Calculated properties

With HSE, we obtain for Zn2BaH6 (C2/m, #12) a calculated band gap of 3.2 eV.

Calculations on Rb6Te2O9 (C2/c) with r²SCAN yield a nearest neighbours (Te–O) of 1.82 Å and a nearest neighbours (Rb–O) of 2.73 Å.